DFT results

Formula; Case; Theory; Remark; Work function Φ of the adsorbate/substrate system [eV]
NH-terminated TiN(111) (1 ML of NH on the sites of the next N layer); adsorbed product of the step N-H* + Ti(OiPr)4 → N-Ti(OiPr)3* + iPrOH, coverage 1.08 per nm²; r²SCAN on r²SCAN+rVV10 geometries; "an idealized termination; the product may have lower forms"; 2.44
bare W(110) surface; intact adsorbed HfCp(NMe2)3, coverage 0.88 per nm²; r²SCAN on r²SCAN+rVV10 geometries; partly dissociated, with a bond stretched by over 18%; 3.54
bare Cu(111) surface; intact adsorbed AsMe3, coverage 1.14 per nm²; r²SCAN on r²SCAN+rVV10 geometries; -; 3.54
bare Mo(110) surface; intact adsorbed CF3, coverage 0.89 per nm²; r²SCAN on r²SCAN+rVV10 geometries; -; 4.76
bare CoSi2(111), ending in a Si-Co-Si trilayer; intact adsorbed GaEt3, coverage 0.91 per nm²; r²SCAN on r²SCAN+rVV10 geometries; at best metastable, as a reacted form is lower; 5.24
clean (010) face of orthorhombic NiSi (Pnma, shortest axis b); intact adsorbed HfCp(NMe2)3, coverage 0.44 per nm²; r²SCAN on r²SCAN+rVV10 geometries; "the thin slab distorts; the surface is metastable, as it has a lower form"; 3.63
bare Co(0001) surface; intact adsorbed CoCp(CO)2, coverage 1.19 per nm²; r²SCAN on r²SCAN+rVV10 geometries; -; 4.14